Au2SrTe2 (space group No. 164) | DFT (LDA) | enthalpy of formation: -0.65 eV atom⁻¹
Cd2Au4YLa5 (space group No. 107) | DFT (LDA) (remark: doubtful: it includes the strain energy of another functional's geometry) | enthalpy of formation: -0.58 eV atom⁻¹
AlNi5As (space group No. 123) | hybrid DFT (HSE06) (remark: doubtful: it includes the strain energy of another functional's geometry) | enthalpy of formation: -0.42 eV atom⁻¹
Ag2LaBaSb2 (space group No. 164) | rSCAN (remark: doubtful: it includes the strain energy of another functional's geometry) | enthalpy of formation: -0.87 eV atom⁻¹
NbInSr2O6 (space group No. 225) | vdW-DF2 | enthalpy of formation: -2.93 eV atom⁻¹
Zn3Zr2Ge (space group No. 25) | DFT (LDA) | enthalpy of formation: -0.46 eV atom⁻¹
KAgZn3O4 (space group Cm) | DFT (LDA) | enthalpy of formation: -1.32 eV atom⁻¹
MgK2RbCsAs2 (space group No. 160) | DFT (r2SCAN) | enthalpy of formation: -0.54 eV atom⁻¹
W3Al (space group Pm-3n) | hybrid DFT (HSE06) (remark: doubtful: it includes the strain energy of another functional's geometry) | enthalpy of formation: -0.06 eV atom⁻¹
CdThNAs (space group No. 166) | r2SCAN+rVV10 | enthalpy of formation: -1.25 eV atom⁻¹
ZnCuIr2 (space group No. 12) | RPA@PBEsol (remark: doubtful: it includes the strain energy of another functional's geometry) | enthalpy of formation: -0.06 eV atom⁻¹
AlZn2NaS4 (space group No. 121) | DFT (r2SCAN) | enthalpy of formation: -1.17 eV atom⁻¹
Nb2O2IBr3 (space group No. 1) | rVV10 | enthalpy of formation: -1.79 eV atom⁻¹
TaHfSi (space group No. 46) | PET-OMat-S (machine-learned potential) | enthalpy of formation: -0.62 eV atom⁻¹
Rh9VTi2 (space group No. 164) | DFT-PBEsol | enthalpy of formation: -0.57 eV atom⁻¹
Ti2O (space group No. 63) | vdW-DF-cx (remark: doubtful: it includes the strain energy of another functional's geometry) | enthalpy of formation: -1.98 eV atom⁻¹